gas-phase dissociative electron attachment e⁻ + FeCpH(CO)2 → FeH(CO)2⁻ + Cp
functional: B2GP-PLYP-D3(BJ)//ωB97X-D3(BJ)
remark: not checked against measurements; the double hybrid and the other functionals disagree
thermodynamic energy threshold E_thr at 0 K: 3.84 eV